First-principles data

crystal & system & method & remark & binding energy to the surface (negative if bound) [eV] & adsorption energy penalty vs. the clean surface (positive = weaker binding) [eV] \\
\hline
H2 adsorbed on Al-terminated RuAl(100) precovered with 5.6 Cl per nm² & 1.07 nm² cell & optB88-vdW//rev-vdW-DF2 & the same calculation in rev-vdW-DF2 missed its lab check on clean surfaces; the search may have missed a lower arrangement of the layer & -0.20 & -0.14 \\